Computed values

crystal, space group, functional, average interband contribution to Im(ε) in the 800–2500 nm range
Zr6AgIn5, Cmmm, r2SCAN, 28
tetragonal La2HfPt4Si3, P-4m2, r2SCAN, 31
tetragonal MgMnGe, P4/nmm, r2SCAN, 11
Zr4GaAsN2, P-6m2, r2SCAN, 35
hexagonal Sc2WB6, P6/mmm, r2SCAN, 33
hexagonal Au3In, P63/mmc, r2SCAN, 5.7
orthorhombic Zr4Ga3Ge, Pmm2, r2SCAN, 21
orthorhombic Zr3TiRu4, Pmmm, r2SCAN, 28
BaMg2Pt2, I4/mmm, r2SCAN, 28
ScPd8Sb2, C2/m, r2SCAN, 45
Y6BiAs2S3, C2/m, r2SCAN, 9.7
tetragonal Hf2Pt2Au, P4/mbm, r2SCAN, 34